First-principles data

[r2SCAN] BN (F-43m), F on N's site: fluorine Bader net charge at a total defect charge of +2 = -0.82 e, fluorine Bader net charge at a total defect charge of +1 = -0.84 e, fluorine Bader net charge at a total defect charge of 0 = -0.86 e
[HSE06] F on N's site in a stack of monoclinic HfO2(010) between TiN(001) electrodes with 3.7 more O per nm², in the electrode's outer plane at interface 1, at a site bonded to 5 Ti, 9.4×10¹³ per cm² (remark: one site in one model): q_B(F), the net Bader charge = -0.88 e